At the rev-vdW-DF2 level, platinum palladium selenide (Pt₅PdSe₁₂) [C2/m] shows a volume of 22 Å³ per atom.

At the rigid-ion Morse (force field) level, strontium zinc oxide (Sr₂ZnO₃) [P3̄m1] shows a volume of 14 Å³ per atom.

At the r2SCAN level, tin lead selenide (Sn₄PbSe₅) [I4/m] shows a volume of 28 Å³ per atom.

At the PBEsol level, MgTi3Co4 [R-3m] shows a volume of 13 Å³ per atom.